rhombohedral MgHgZn<sub>2</sub>S<sub>4</sub> (space group R3m), (0001) plane strained biaxially by +2.4%, remaining dimensions unchanged by HSE06 => minimum optical phonon frequency ω<sub>min</sub> at the Γ point (imaginary modes negative) 36.13 1/cm
orthorhombic Cd<sub>2</sub>MgTe<sub>3</sub> (space group Imm2) by PBEsol => minimum optical phonon frequency ω<sub>min</sub> at the Γ point (imaginary modes negative) 35.95 1/cm, lattice thermal conductivity at 300 K, averaged over x, y and z 4.533 W/m-K, average lattice thermal conductivity of the isotopically pure crystal at 300 K 4.606 W/m-K
eta-AuSn<sub>4</sub> (space group Ccce) by MACE-MPA-0 (machine-learned potential) => minimum optical phonon frequency ω<sub>min</sub> at the Γ point (imaginary modes negative) 15.50 1/cm
MgVO3 (space group Cmcm), -2% uniaxial strain along [001] by HSE06 => minimum optical phonon frequency ω<sub>min</sub> at the Γ point (imaginary modes negative) 102.6 1/cm
K3GeSe3 (space group C2/m), -3.6% biaxial strain in the (010) plane, other dimensions held by r²SCAN => minimum optical phonon frequency ω<sub>min</sub> at the Γ point (imaginary modes negative) 55.19 1/cm, ⟨ε<sub>∞</sub>⟩ 4.193, long-wavelength index of refraction (isotropic average) 2.048
orthorhombic Ti<sub>2</sub>NbMoSi<sub>4</sub> (space group Pmm2) by PET-OMat-S (machine-learned potential) => minimum optical phonon frequency ω<sub>min</sub> at the Γ point (imaginary modes negative) 95.24 1/cm
monoclinic BiTeS (space group C2/m), +3.6% axial strain in the [010] direction by PET-OMAD-S (machine-learned potential) => minimum optical phonon frequency ω<sub>min</sub> at the Γ point (imaginary modes negative) 34.16 1/cm
PdAuIn2 (space group Fm-3m), on the lattice of PdNiIn2 by LDA => minimum optical phonon frequency ω<sub>min</sub> at the Γ point (imaginary modes negative) 122.4 1/cm
Al2S3 (space group C2/m) by HSE06 => minimum optical phonon frequency ω<sub>min</sub> at the Γ point (imaginary modes negative) 81.90 1/cm
Rh2AgSn (space group Fm-3m) by HSE06 => minimum optical phonon frequency ω<sub>min</sub> at the Γ point (imaginary modes negative) 161.7 1/cm
ZnSc4As4S (space group R3m) by r²SCAN => minimum optical phonon frequency ω<sub>min</sub> at the Γ point (imaginary modes negative) 21.02 1/cm
trigonal V<sub>4</sub>CN (space group P-3m1) by PBEsol => minimum optical phonon frequency ω<sub>min</sub> at the Γ point (imaginary modes negative) 102.4 1/cm, phonon-induced electrical resistivity parallel to the basal plane at 300 K 19.57 μΩ-cm, 300 K lattice-scattering resistivity along c 17.41 μΩ-cm, dimensionless electron–phonon coupling λ<sub>el</sub>-ph 0.313, conduction-electron mean free path at 300 K 6.460 nm